Simulation summary

With optB88-vdW//r²SCAN+rVV10, we obtain for the reaction O-H* + Hf(NEtMe)4 → O-Hf(NEtMe)3* + HNEtMe (Hf(NEtMe)4 = tetrakis(ethylmethylamido)hafnium) at a full inhibitor layer of bis(dimethylamino)dimethylsilane (bound by SiMe2(NMe2)2 + H* → SiC4H12N* + C2H7N; 1.7 per nm²) on a-HfO2 with an OH site density of 6.7 sites/nm² (in-plane cell area 1.19 nm²) (remark: not checked against measurements; a surface atom is drawn up, over an unknown barrier; an unconfirmed saddle; one patch of a glass that a learned potential made) a transition-state energy (relative to the separated reactants) of 0.40 eV and a shift of the transition-state energy by the inhibitor (inhibited less uninhibited surface, each at its best site) of 2.58 eV.
With r²SCAN+rVV10, we obtain for the reaction Ru(EtCp)(NC4H4) → C11H12NRu* + H* (by C-H scission, with the H going to the surface's N; Ru(EtCp)(NC4H4) = (ethylcyclopentadienyl)(pyrrolyl)ruthenium) on bare TiN(100) (1.16 nm² cell) (remark: this method missed its lab check on barriers; a lower, reacted state exists; crowded by its periodic images) an activation barrier (from the adsorbed state) of 0.99 eV.
With r²SCAN+rVV10, we obtain for the reaction [C4H9S]* + ZrCp(NMe2)3 → NMe2* + [C4H9S]Zr(C5H5)(NMe2)2 (ZrCp(NMe2)3 = (cyclopentadienyl)tris(dimethylamido)zirconium) at a full inhibitor layer of butanethiol (bound by BuSH → C4H9S* + ½ H2; 6.1 per nm²) on bare W(110) (1.48 nm² cell) (remark: not checked against measurements; an inhibitor lifts off the surface, over an unknown barrier; from a constrained structure, not a true saddle) a transition-state energy (relative to the separated reactants) of 8.35 eV and an activation barrier (from the adsorbed state) of 8.84 eV.
Calculations on the reaction F* + Hf(MeCp)2Me(OMe) → Me* + Hf(MeCp)2F(OMe) (Hf(MeCp)2Me(OMe) = methoxo(methyl)bis(methylcyclopentadienyl)hafnium) on amorphous SiO2 surface with 4.1 F atoms per nm² (in-plane cell area 1.45 nm²) with optB88-vdW//r²SCAN+rVV10 (remark: not checked against measurements; one patch of a glass that a learned potential made; the slab has a lower form) yield a reaction energy (from the separated reactants to the adsorbed products) of -1.76 eV, a reaction energy (from the separated reactants to the separated products) of -0.81 eV and a desorption energy of the gaseous product of 0.94 eV.